First-principles data

4Hb-tantalum disulfide (P6_3/mmc, hexagonal), aluminum dopant on a tantalum site (site 1 of 2), 1/12 substitution by r2SCAN+D3(BJ) → lattice parameter a 3.356 angstrom, lattice constant c 23.69 angstrom, mean dopant–neighbour distance over the 6 closest atoms 2.387 angstrom, volume change per atom 0.581 %
(0001)-oriented MgNiO3 surface (R-3, rhombohedral), slab thickness = 13.5 Å by r2SCAN → electron affinity 6.47 eV
(010)-oriented ordered Mg0.75Zn0.25O surface (Cm, monoclinic), slab thickness = 8.2 Å by r2SCAN → electron affinity 2.63 eV
Ta3MoN4 (P2/m, monoclinic), arsenic dopant on a nitrogen site (next to 1 Mo and 5 Ta), 1/16 substitution by HSE06 → electronic density of states near the Fermi level (within about 0.4 eV) 0.261 states/eV per atom